With r²SCAN, we obtain for Zr3Al2O (P4_132) an energy of formation of -1.3 eV per atom. With r²SCAN+rVV10, we obtain for RbBaInP2 (C2/m) an energy of formation of -0.8 eV per atom. With r²SCAN, we obtain for La4Ga6O15 (Ima2) an energy of formation of -2.8 eV per atom. With HSE, we obtain for Al4GeO8 (C2/m) an energy of formation of -2.8 eV per atom.